DFT results

PtNi2CuAl4 (space group P4mm) | SG4 | density of states within about 0.2 eV of the Fermi energy: 0.323 states/eV per atom
Hf1 Sb1 Te4 (space group #12) | rVV10 | density of states within about 0.2 eV of the Fermi energy: 0.509 states/eV per atom | Voigt–Reuss–Hill shear modulus: 14.08 GPa | aggregate Young's modulus Y (VRH): 36.88 GPa | Poisson's ratio (Hill): 0.309
Co1 Ni1 (100) (space group #62), slab thickness = 8.5 Å | r²SCAN | density of states within about 0.2 eV of the Fermi energy: 0.754 states/eV per atom | spin polarization near EF: -65.36 % | largest on-site spin moment: 2.109 μ_B
Al1 Gd1, slab cut parallel to the (110) plane, ca. 8 Å thick, outermost aluminum exchanged for gallium | r²SCAN | density of states within about 0.2 eV of the Fermi energy: 0.585 states/eV per atom | spin polarization near EF: 34.25 % | largest on-site spin moment: 7.013 μ_B
Sc5BiSe4 (space group Immm), (100) surface, 7.8 Å film | BEEF-vdW | density of states within about 0.2 eV of the Fermi energy: 0.680 states/eV per atom
C1 Hf5 N4 (space group #12) | MGGAC | density of states within about 0.2 eV of the Fermi energy: 0.262 states/eV per atom
C1 N1 Ta2 (space group #36) | rev-vdW-DF2 | density of states within about 0.2 eV of the Fermi energy: 0.518 states/eV per atom
Ba1 Fe2 Si2 (101) (space group #139), slab thickness = 15.2 Å | r²SCAN | density of states within about 0.2 eV of the Fermi energy: 0.607 states/eV per atom | spin polarization near EF: -5.02 % | largest on-site spin moment: 2.515 μ_B